First-principles data

AM05 predicts that GeSn2N4 (P21/m) has an electron effective mass of 0.13 m0. PBEsol gives Ge9Si (R3m) (-1% biaxial strain in the (0001) plane) a cell length a of 3.952 Å, a unit-cell edge length c of 49.00 Å, a density ρ of 5.123 g/cm3, an average nearest-neighbor distance of 2.422 Å, a minimum distance from Ge to its nearest neighbors of 2.396 Å and a maximum first-shell Ge–neighbour separation r_max of 2.457 Å. PBEsol gives Zr3HfO8 (I-42m) (+2% uniaxial strain along [110], other dimensions held) an E(ε) − E(0) of 4.759 meV/atom and a uniaxial stress (tension positive) of 7.094 GPa. r2SCAN predicts that PbK2ClF6 (Fm-3m) has a density ρ of 3.387 g/cm3, an average nearest-neighbor distance of 2.394 Å, a cell length a of 9.483 Å and an average distance from the K site to its 12 nearest neighbors of 3.365 Å. optB88-vdW gives ZnSiO3 (Ibam) a calculated band gap E_g of 3.43 eV. PBEsol gives PtNiTe2 (R3m) (+0.8% biaxial strain in the (0001) plane) a calculated band gap E_g of 0.00 eV. PBE+D3(BJ) gives GeSiP2 (P3m1) a V/N of 22.8 Å^3/atom. MACE-MPA-0+D3(BJ) (machine-learned potential) gives WMoSe2Te2 (P-6m2) a bulk modulus of 42 GPa.